Simulation summary

At the r2SCAN+U and HSE06 level, CaV4O10 (Pmm2) shows a maximum polar LO phonon wavenumber of 1096 cm⁻¹. At the r2SCAN and r2SCAN+rVV10 level, wurtzite GaSb (P6_3mc) shows a maximum polar LO phonon wavenumber of 235 cm⁻¹. Measurements on GaSb (cubic, F-43m) find a zone-centre LO phonon of 232.6 cm⁻¹ (298 K, Raman scattering). At the r2SCAN+rVV10 and HSE06 level, C8H8Cl2CoN4 (I4_122) shows a maximum polar LO phonon wavenumber of 3224 cm⁻¹. According to r²SCAN, BaAlTaO5 (C2/c) has a maximum polar LO phonon wavenumber of 823 cm⁻¹. According to r2SCAN+U and HSE06, K2Co(HPO3)2·2H2O (C2/m) has a maximum polar LO phonon wavenumber of 3534 cm⁻¹. According to r2SCAN and r2SCAN+rVV10, Sr2ZnSbAs (Cmc2_1) has a maximum polar LO phonon wavenumber of 199 cm⁻¹. According to r2SCAN+U and HSE06, ZnNi4O5 (C2/m) has a maximum polar LO phonon wavenumber of 588 cm⁻¹. At the r2SCAN and r2SCAN+rVV10 level, Ba3Sb2O (Pbam) shows a maximum polar LO phonon wavenumber of 296 cm⁻¹. At the r2SCAN+U and HSE06 level, Tutton salt Tl2Ni(SO4)2·6H2O shows a maximum polar LO phonon wavenumber of 3518 cm⁻¹. According to r²SCAN, CaCd2As2 (P-3m1) has a maximum polar LO phonon wavenumber of 217 cm⁻¹. According to r2SCAN and r2SCAN+rVV10, BaLaAgTe3 (Cmcm) has a maximum polar LO phonon wavenumber of 163 cm⁻¹. At the r2SCAN+U and HSE06 level, CaFeSn(PO4)3 (R3c) shows a maximum polar LO phonon wavenumber of 1267 cm⁻¹. According to r²SCAN, Na2Ti3O7 (P2_1/m) has a maximum polar LO phonon wavenumber of 955 cm⁻¹. According to r2SCAN and r2SCAN+rVV10, CaY2Te2Se2 (P2/m) has a maximum polar LO phonon wavenumber of 259 cm⁻¹. At the r²SCAN level, InAsO4·H2O (P-1) shows a maximum polar LO phonon wavenumber of 3435 cm⁻¹. At the r2SCAN and HSE06 level, MnGa2SeS3 (P1) shows a maximum polar LO phonon wavenumber of 383 cm⁻¹. According to r²SCAN, TlC3H2Se (P-1) has a maximum polar LO phonon wavenumber of 3170 cm⁻¹. At the r2SCAN+U and HSE06 level, high-temperature clinopyroxene LiCrSi2O6 shows a maximum polar LO phonon wavenumber of 1201 cm⁻¹. According to r²SCAN, MgZn3S4 (I-42m) has a maximum polar LO phonon wavenumber of 395 cm⁻¹. At the r²SCAN level, SrTa4O11 (P6322) shows a maximum polar LO phonon wavenumber of 894 cm⁻¹. At the r2SCAN and r2SCAN+rVV10 level, RhSbSe4 (C2/m) shows a maximum polar LO phonon wavenumber of 262 cm⁻¹. At the r2SCAN and HSE06 level, Gd3(SeO3)4F (P6_3mc) (remark: has imaginary modes) shows a maximum polar LO phonon wavenumber of 882 cm⁻¹. According to r²SCAN, NaCaP3O9 (P-1) has a maximum polar LO phonon wavenumber of 1332 cm⁻¹. At the r2SCAN and r2SCAN+rVV10 level, BaAu2GeSe3S (P1) shows a maximum polar LO phonon wavenumber of 369 cm⁻¹.